Q: What does PBEsol ΔSCF on r2SCAN geometries give for the complex formed by the F interstitial and Nb at the Zr position in monoclinic zirconia (charge 0, atom: O with 1 Nb at 1.92 Å and 2 Zr at 2.16 to 2.24 Å, 1.9 Å from the defect) (remark: such values missed their lab check)?
A: The O 1s XPS chemical shift vs. the equivalent site in the defect-free crystal is 0.48 eV and the O 1s core-level shift with respect to the site-averaged pristine bulk value is 0.26 eV.

Task: estimate the RPBE ΔSCF on r2SCAN+rVV10 geometries result for an N atom (in C6H18N3Ti; bonded to 2 C and Ti, and to Co of the surface) of the adsorbed product of the step Ti(NMe2)4 → Ti(NMe2)3* + NMe2* on pristine cobalt (0001) substrate (adsorbed at a surface density of 1.19 × 10¹⁴ per cm²) (remark: not checked against measurements; the product may have lower forms).
Answer: N 1s BE shift vs. N bonded to 2 C and Ti in Ti(NMe2)4(g) (adsorbate-free surface WF added) 0.34 eV

Task: estimate the DFT (PBEsol) result for random substitution of silicon by chlorine in zirconium disilicide (Cmcm, #63) (9% of Si sites, equivalent to 5.9 per 100 total lattice sites).
Answer: mass per unit volume 4.93 g/cm³ and (V − V_perfect)/V_perfect at equal number of lattice sites (uncertainty ≥ 0.5 pp) 2.3 %

Q: What does LAK on r2SCAN geometries give for an In atom (bonded to 5 O; 3.03 Å from the defect) at interstitial H (charge -1; as a hydroxyl; nearest metals In at 2.5 Å, In at 2.6 Å, Ga at 2.6 Å, In at 2.6 Å and In at 2.8 Å) in amorphous indium gallium zinc oxide with an atomic ratio of In:Ga:Zn = 3:2:1 (remark: such values missed their lab check, which had only other elements; a learned potential made the glass; it may ionize in a larger cell; metals trap two of the electrons, and in HSE06 such forms are almost never as stable as charge +1)?
A: The nuclear quadrupole interaction constant C_Q(¹¹⁵In) is -96 MHz.

Q: What does DFT (r2SCAN) give for the complex formed by a vacancy on the Al sublattice and C at the N position in aluminum nitride (net magnetization 1 μB (q = +3), 0 μB (q = +2)) (remark: it has rearranged away from the named sites; the same atoms are lower as another defect; an unsure charge correction; such values missed their lab check)?
A: The emission linewidth at 0 K for electron capture by the +3 charge state is 0.59 eV.

Task: estimate the PBEsol on HSE06 geometries result for the complex formed by the Co interstitial and a Sn substitutional in silicon (charge +1, spin 1, about C2v symmetry, nucleus: Si with 4 Si at 2.35 to 2.36 Å, 4.53 Å from the atom with the most spin, mean of 4 alike) (remark: the isotropic part lacks core polarization).
Answer: isotropic ²⁹Si hyperfine parameter A_iso -4.00 MHz and b(²⁹Si) (A∥ = a + 2b) -1.16 MHz

Task: estimate the RPBE result for Zn on the Si site at the (011) twin boundary in MnP-type NiSi (solute coverage 1.51 atoms/nm²) (remark: not checked against measurements; the solute's site lies off the boundary plane).
Answer: segregation energy from the same sort of site in bulk NiSi (negative if bound) at the most stable site 0.08 eV

Q: What does DFT (r2SCAN) give for the complex formed by Mg at the Ga position and Be at the Ga position in gallium nitride (net magnetization 1 μB (q = -1), 0 μB (q = -2)) (remark: the pair isn't bound at some charges; such values missed their lab check)?
A: The effective phonon frequency ħΩ for charge state -1 in the -1/-2 configuration coordinate diagram is 31 meV, the ΔE_rel at q = -2, initial geometry q = -1 is 0.29 eV, the Huang–Rhys factor in charge state -2, starting from the geometry of charge state -1 is 4.6, the effective phonon frequency ħΩ for charge state -2 in the -1/-2 configuration coordinate diagram is 48 meV and the emission linewidth at 0 K for electron capture by the -1 charge state is 0.36 eV.

Q: What does TASK on r2SCAN+rVV10 geometries give for (001)-oriented polar orthorhombic ZrO2 (space group Pca2_1) between short-circuited titanium-terminated TiN(111) electrodes (8 cation planes thick, rock-salt TiN strained to fit the film, abrupt single-domain model, polarization counted from cubic fluorite, with 1/2 O removed and 1/2 F added for each outermost cation at its top interface) (remark: not checked against measurements; a band edge is near the Fermi level in r2SCAN+rVV10, so carriers may spill into the film; electrons in the film probably pin an interface's barrier)?
A: The change in mean electron barrier of both interfaces on polarization reversal (P_up − P_down) is 0.39 eV.

Task: estimate the r2SCAN+rVV10 result for the reaction H2(g) + Cl* → H* + HCl(g) (exchange with a surface group; the molecule's H atom bonds to the surface group's Cl atom, and the rest of the molecule stays on the surface) at a surface Ga atom on otherwise bare GaSb(110) (H bonded to a neighbouring Sb, A = 1.58 nm² per cell) (remark: not checked against measurements).
Answer: transition-state energy relative to the adsorbed state 0.93 eV, E_TS − E(separated reactants) 0.84 eV, backward barrier from the adsorbed products 0.20 eV and overall activation energy, largest rise from any state to a later one, with desorption included 1.25 eV

Task: estimate the optB88-vdW//rev-vdW-DF2 result for TaF adsorbed on the Si-terminated TaSi2(10-12) surface precovered with 15.7 Si atoms/nm² (slab area 1.53 × 10⁻¹⁴ cm² per cell) (remark: the same calculation in rev-vdW-DF2 missed its lab check on clean surfaces; the layer has a lower arrangement that the search missed; the layer is metastable).
Answer: formation energy relative to Ta(s), HF(g) and H2(g) -2.23 eV

Task: estimate the PW6B95-D3(BJ)//ωB97X-D3(BJ) (ωB97X-V for some structures) result for the gas-phase ligand exchange WHCl5 + BH3 → WH2Cl4 + BH2Cl (remark: not checked against measurements).
Answer: ΔH_TS (298 K, singlet, step 2 of 2, vs. separated reactants) -69.0 kJ mol⁻¹

Q: What does rev-vdW-DF2//r2SCAN+rVV10 give for the reaction O-H* + Sn(OMe)4 → O-Sn(OMe)3* + MeOH (first ligand exchange) on α-cristobalite SiO2(101) with 4.9 single silanols per nm² (1.63 nm² cell) (remark: not checked against measurements)?
A: The E(pre-reaction complex) − E(surface) − E(gas-phase reactant) is -1.46 eV, the reaction energy from separated reactants to separated products is -0.85 eV, the reaction energy ΔE at the best site sampled, with reactants and products at infinite separation is -1.02 eV, the ΔE (separated reactants → adsorbed products, before desorption) is -1.54 eV and the gaseous product desorption energy is 0.69 eV.

Task: estimate the PW6B95-D3(BJ)//ωB97X-D3(BJ) result for the reactant complex of the gas-phase abstraction Si(CH3)3(N(CH3)2) + Cl → Si(CH2)(CH3)2(N(CH3)2) + HCl (spin-1/2 state) (remark: not checked against measurements).
Answer: ΔH_298 with respect to the isolated reactants -106.3 kJ mol⁻¹

Task: estimate the r2SCAN+rVV10 result for the reaction N(g) → N(surface) on initially clean W(110) after adsorption of 1.2 N atoms per nm² (periodic surface cell, 0.85 nm² in area) (remark: this method missed its lab check).
Answer: ΔE_r averaged over coverage from 0 to this value -6.95 eV

Q: What does DFT (r2SCAN) give for As at the Al position in corundum (alumina) (net magnetization 0 μB (q = 0), 1 μB (q = -1)) (remark: such energies were too low in their lab check)?
A: The vertical excitation energy from the defect level to the CBM, initial charge state -1 is 3.89 eV and the classical (Franck-Condon) emission energy for radiative hole capture at charge -1 is 3.26 eV.

Q: What does r2SCAN with semicore states give for an O atom (bonded to 1 In, 1 Ga and 2 Zn at 1.82 to 2.26 Å) in amorphous indium gallium zinc oxide with an atomic ratio of In:Ga:Zn = 1:1:2 (quenched sample no. 8, free of defects) (remark: such values missed their lab check; a learned potential made the glass)?
A: The ¹⁷O quadrupole coupling constant (C_Q) is 4.63 MHz.

Q: What does DFT-LDA give for layered hexagonal (held flat) AlN with Mg on 25% of the cation sites and Hf on 25% of the cation sites, with the dopants filling whole columns along c (supercell of Al24Mg12Hf12N48, σ_ij = 0 for all components) (remark: the same calculation in HSE06 missed its lab check)?
A: The computed band gap (counting any defect levels) is 1.78 eV.

Task: estimate the PBEsol on r2SCAN+rVV10 geometries result for a free-standing HfO2 slab (parent phase: monoclinic P21/c, orientation: (-111), cation layers: 6) (adsorbate 2 H2O on each face, 2 Y on Hf site(s) and 1 O vacancy per 44 Å² surface cell, dopants in the second cation layer from a face) (remark: not checked against measurements; sensitive to the arrangement of H).
Answer: change in vacuum-level offset upon doping (face nearer the dopants minus far face) -0.09 eV

Task: estimate the TASK on r2SCAN geometries result for Hf-doped InP (F-43m, 6.1×10²⁰ cm⁻³, 3.12% of In sites substituted) (without spin-orbit coupling, r2SCAN+rVV10 cell size and shape kept as before doping, periodically spaced neutral dopants) (remark: not checked against measurements).
Answer: first moment of the majority-spin Hf d-derived conduction-band level, measured from the VBM 2.90 eV, low-energy edge of the majority-spin hafnium d level in the conduction band, referenced to the valence band top 2.73 eV, upper band edge of the majority-channel Hf d states in the conduction band relative to the VBM 2.99 eV, occupation of the majority-spin Hf d level in the conduction band 0.0 % and fraction on Hf of the Hf d level in the majority-spin conduction band 30 %

Task: estimate the DD-r2SCAN result for the complex formed by an O self-interstitial and the H interstitial in beta-gallium oxide (net magnetization 1 μB (q = +2), 0 μB (q = +1)) (remark: the pair isn't bound at some charges; such values missed their lab check).
Answer: emission linewidth at 0 K for electron capture by the +2 charge state 0.65 eV

Q: What does LAK on r2SCAN geometries give for cubic SrTiO3 (Pm-3m) containing 2.1×10²¹ cm⁻³ substitutional W on Ti sites (12.5% site fraction) (neutral dopants arranged periodically, fixed undoped r2SCAN cell, without spin-orbit interaction) (remark: the same calculation in HSE06 missed its lab check)?
A: The computed energy gap change of the dopant-free host with an equal number of excess electrons in a homogeneous neutralizing background is 0.360 eV, the optical effective mass of the undoped host with the same number of electrons added in a jellium background is 0.888 m0 and the unscreened ω_p of the jellium-compensated pristine host at equal electron concentration is 2.55 eV.

Q: What does transition-state theory with Eckart tunneling on ωB97M-V//ωB97X-D3(BJ) give for the gas-phase ligand exchange Ni(acac)2 + SiH(CH3)3 → NiH(acac) + Si(CH3)3(OC(CH3)(CHC(CH3)(O))) (acac: acetylacetonate) (remark: not checked against measurements; a ground state's spin is unsure)?
A: The log10 of the per-collision reaction probability at 100 °C in the high-pressure limit is -16.3, the log10 of the per-collision reaction probability at 200 °C in the high-pressure limit is -14.3, the log10 of the per-collision reaction probability at 300 °C in the high-pressure limit is -13.0 and the log10 of the per-collision reaction probability at 400 °C in the high-pressure limit is -12.1.

Task: estimate the HSE06-D3(BJ)//r2SCAN+rVV10 result for the ligand transfer F* + AlCl(CH3)2 → Cl* + AlF(CH3)2, which hands Cl to a top Hf atom (originally bonded to 6 F) on HfF4(-111) (periodic surface cell, 1.78 nm² in area) (remark: not checked against measurements).
Answer: energy of the lowest-energy bound state located relative to the separated reactants -1.75 eV and reaction energy from the deepest bound state found to the separated products 1.72 eV